Computed values

formula	space group	method	result
Sb₂Sc₂SeS₃Te₂	Cm	rVV10	effective mass of electrons 0.77 m₀
PdNiSi₄	R3̄m	revTPSS	mean density of states in a window of roughly ±0.2 eV centred on EF 0.346 states/eV per atom
Y₁₀CuAu	I4/mmm	r²SCAN	crystal density 5.340 g/cm^3; nearest-neighbor distance averaged over all atoms 3.294 Å; unit-cell parameter a 5.003 Å; Y-site bond distance averaged over the first neighbor shell 3.546 Å
LiRhS2	P-3m1	PET-OMAD-S (machine-learned potential)	Hill shear modulus 33.97 GPa; Hill-averaged Young's modulus 88.18 GPa; elastic stiffness constant C11 164.0 GPa; elastic stiffness constant C12 59.27 GPa; elastic stiffness constant C13 41.34 GPa; elastic stiffness constant C33 84.55 GPa